Computed values

Crystal & Space group & Case & Functional & Remark & Result \\
\hline
Ca2Cr2O5 & Ima2 & - & r2SCAN & - & Weiss temperature θ$_{W}$ -105 K \\
CoFeTa$_{4}$O$_{12}$ & Cmmm, no. 65 & - & r2SCAN+U & - & square root of the per-axis mean-square displacement (MSD) of Co at 298 K 0.072 Å; square root of the per-axis mean-square displacement (MSD) of Fe at 298 K 0.073 Å; square root of the per-axis mean-square displacement (MSD) of Ta at 298 K 0.072 Å; square root of the per-axis mean-square displacement (MSD) of O at 298 K 0.076 Å \\
neptunyl difluoride & R$\bar{3}$m, no. 166 & - & r2SCAN+rVV10 & - & principal EFG component V$_{zz}$ at the O site 1.20 ×10²¹ V/m²; η$_{Q}$(O) 0.00; magnitude of e²qQ/h at the O site 0.741 MHz; maximum oxygen nuclear quadrupole resonance (NQR) frequency 0.222 MHz; principal EFG component V$_{zz}$ at the F site -4.31 ×10²¹ V/m²; η$_{Q}$(F) 0.00 \\
C14 MgCo$_{2}$ & - & - & PBEsol & - & electrical resistivity along the a axis at 300 K 14 micro-ohm cm; c-axis resistivity at 300 K 20 micro-ohm cm \\
Ti$_{2}$Fe$_{2}$IrPtGa$_{2}$ & P$\bar{4}$m2, no. 115 & Mössbauer hyperfine parameters of 193Ir & r2SCAN & - & Ir Mössbauer ΔE$_{Q}$ -0.46 mm/s; principal EFG component V$_{zz}$ at the Ir site -3.01 ×10²¹ V/m²; η$_{Q}$(Ir) 0.13 \\
RbMnH$_{2}$Cl$_{8}$ & P$\bar{1}$, no. 2 & - & r2SCAN+U+rVV10 & - & first-neighbor distance r(H–Cl) 1.31 Å; first-neighbor distance r(Mn–Cl) 2.25 Å; first-neighbor distance r(Rb–Cl) 3.30 Å \\
Yb on a ZnSe (001) substrate & - & - & r2SCAN & - & energy per unit interface area -3.51 J m⁻² \\
dysprosium chromate(V) & I4$_{1}$22, no. 98 & - & r2SCAN+U & - & square root of the per-axis mean-square displacement (MSD) of Dy at 0 K 0.031 Å; square root of the per-axis mean-square displacement (MSD) of Cr at 0 K 0.036 Å; square root of the per-axis mean-square displacement (MSD) of O at 0 K 0.060 Å \\
Na3LiZnRuO6 & C2 & - & r2SCAN with spin–orbit coupling & - & orbital contribution to the Zn magnetic moment with spins oriented along [−0.62 0 1] 0.004 Bohr magnetons; orbital contribution to the Ru magnetic moment with spins oriented along [−0.62 0 1] -0.058 Bohr magnetons; orbital contribution to the Zn magnetic moment with spins oriented along [1 0 0.73] 0.001 Bohr magnetons; orbital contribution to the Ru magnetic moment with spins oriented along [1 0 0.73] -0.035 Bohr magnetons \\
RbCdAuS$_{2}$ & Pcca, no. 54 & p-type conduction & HSE06 with spin–orbit coupling & - & maximum power factor per unit relaxation time (PF/τ) at 600 K 13 ×10¹⁰ W/(m K² s) \\
Ba$_{3}$SrBi$_{2}$O$_{9}$ & P$\bar{3}$m1, no. 164 & p-type conduction & HSE06 with spin–orbit coupling & - & maximum power factor per unit relaxation time (PF/τ) at 300 K 33 ×10¹⁰ W/(m K² s); maximum power factor per unit relaxation time (PF/τ) at 600 K 51 ×10¹⁰ W/(m K² s); maximum power factor per unit relaxation time (PF/τ) at 900 K 56 ×10¹⁰ W/(m K² s) \\
M-yttrium orthotantalate & C2/c, no. 15 & Co replacing Ta (CoTa), growth conditions most conducive to defect formation & r2SCAN with HSE06 band edges & - & energy of defect formation with the Fermi level at the gap centre 0.85 eV \\
Cu$_{2}$ZrSeS$_{2}$ & C2/m, no. 12 & - & r2SCAN with spin–orbit coupling & The undoped crystal's own electrons and holes change the coefficient by 10 μV/K or more up to 10¹⁸ per cm³ at 600 K and up to 10¹⁹ at 900 K, and the second set's often at heavier doping and lower temperature too. Those values hang on the gap, and on giving electrons and holes the same relaxation time. r2SCAN usually makes a gap too narrow. HSE06 gives these bands a gap of 1.23 eV & intrinsic carrier conc. (T = 300 K) 4.5e+13 cm⁻³ \\
W2CoPt & I4/mmm & - & r2SCAN with spin–orbit coupling & - & magnetocrystalline anisotropy coefficient -12.0 MJ/m³; MCA energy -4.3 meV per magnetic atom \\
LiIrSn4 & I4/mcm & - & r2SCAN & - & magnitude of e²qQ/h at the Ir site 5.68 MHz; maximum iridium nuclear quadrupole resonance (NQR) frequency 2.84 MHz \\
rhombohedral antimony(III) selenide & R$\bar{3}$m, no. 166 & p-type conduction & HSE06 with spin–orbit coupling & - & Seebeck coefficient α for a doping density of 1e+21/cm³ at 300 K 38 uV/K \\